Calculated properties

compound, symmetry, system, method, remark, result
RbVBr6, F-43m, +1.5% uniaxial strain along [001], r2SCAN, -, elastic strain energy 0.110 meV per atom; uniaxial stress (tension positive) 0.076 GPa
PbGeSi4N8, #82, +4.5% shear strain between [100] and [001], MACE-MPA-0 (machine-learned potential), -, elastic strain energy 8.053 meV per atom; shear stress 5.071 GPa
ZnHg2MgTe4, #115, "+1% uniaxial strain along [001], other dimensions held", PBEsol, -, elastic strain energy 0.540 meV per atom; uniaxial stress (tension positive) 0.532 GPa
CuAg7, #166, -2% biaxial strain in the (0001) plane, PET-OMat-S (machine-learned potential), -, elastic strain energy 6.798 meV per atom; average of the two in-plane principal stresses (tension taken as positive) -3.409 GPa
AgCaSb, #62, +0.5% biaxial strain in the (001) plane, PBEsol, -, elastic strain energy 0.261 meV per atom; average of the two in-plane principal stresses (tension taken as positive) 0.444 GPa
hcp aluminium, -, -0.8% uniaxial strain along [0001], OFR2, "doubtful: the k-mesh, or the interpolation on it, may be too coarse", elastic strain energy 0.671 meV per atom; uniaxial stress (tension positive) -1.640 GPa
In3AlBr12, #5, +0.8% biaxial strain in the (100) plane, PET-MAD-S 1.6+D3(BJ) (machine-learned potential), -, elastic strain energy 0.670 meV per atom; average of the two in-plane principal stresses (tension taken as positive) 0.437 GPa
In5N2As2Sb, #160, -2% uniaxial strain along [0001], SOGGA, -, elastic strain energy 3.129 meV per atom; uniaxial stress (tension positive) -2.108 GPa
wurtzite cadmium monoxide, -, -1% uniaxial strain along [11-20], AM05, -, elastic strain energy 0.255 meV per atom; uniaxial stress (tension positive) -0.523 GPa
PdVTa4, #38, +1% uniaxial strain along [100], MACE-MPA-0 (machine-learned potential), -, elastic strain energy 0.600 meV per atom; uniaxial stress (tension positive) 1.142 GPa
TiAlB4, P6/mmm, -3% biaxial strain in the (11-20) plane, CHGNet 0.3.0 (machine-learned potential), -, elastic strain energy 11.43 meV per atom; average of the two in-plane principal stresses (tension taken as positive) -7.780 GPa
Bi2SbTe3, #164, "-4.5% uniaxial strain along [0001], other dimensions held", r²SCAN+D3(BJ), doubtful, elastic strain energy 9.506 meV per atom
Ni7Rh, #225, -0.8% biaxial strain in the (001) plane, LDA, -, elastic strain energy 1.357 meV per atom; average of the two in-plane principal stresses (tension taken as positive) -2.582 GPa
GeSc2S2Te2, #44, +0.75% uniaxial strain along [010], r²SCAN+rVV10, -, elastic strain energy 0.626 meV per atom; uniaxial stress (tension positive) 1.056 GPa
CuAg4Cl5, #160, "+2.4% biaxial strain in the (0001) plane, other dimensions held", PBEsol, -, elastic strain energy 4.978 meV per atom; average of the two in-plane principal stresses (tension taken as positive) 1.503 GPa
Pt2TiS3Se3, #156, -1.6% biaxial strain in the (0001) plane, r²SCAN+D3(BJ), -, elastic strain energy 5.998 meV per atom; average of the two in-plane principal stresses (tension taken as positive) -2.877 GPa
wurtzite zinc polonide, -, "+3% biaxial strain in the (0001) plane, other dimensions held", SG4, -, elastic strain energy 14.84 meV per atom; average of the two in-plane principal stresses (tension taken as positive) 2.554 GPa
PdPt5Ta4, #123, +3% uniaxial strain along [100], EAM (force field), -, elastic strain energy 8.020 meV per atom; uniaxial stress (tension positive) 4.712 GPa
LaNiCuSi2, P4/nmm, +1.5% biaxial strain in the (001) plane, SevenNet-0 (machine-learned potential), -, elastic strain energy 2.859 meV per atom; average of the two in-plane principal stresses (tension taken as positive) 1.815 GPa
La2YbO4I, #123, +2% biaxial strain in the (001) plane, r2SCAN, 4f levels left out, elastic strain energy 8.972 meV per atom; average of the two in-plane principal stresses (tension taken as positive) 3.782 GPa
MoPt2-type Ni2V, -, +2.4% biaxial strain in the (001) plane, r2SCAN, doubtful, elastic strain energy 17.08 meV per atom
α-germanium(II) selenide, #62, +3% biaxial strain in the (001) plane, r²SCAN+rVV10, -, elastic strain energy 6.231 meV per atom; average of the two in-plane principal stresses (tension taken as positive) 1.328 GPa
La3AsS3, #11, +0.8% uniaxial strain along [001], MACE-MPA-0+D3(BJ) (machine-learned potential), -, elastic strain energy 0.383 meV per atom; uniaxial stress (tension positive) 0.551 GPa
LiNbO3-type zinc metatitanate, #161, "+3.6% uniaxial strain along [0001], other dimensions held", rigid-ion Morse (force field), -, elastic strain energy 14.16 meV per atom; uniaxial stress (tension positive) 12.17 GPa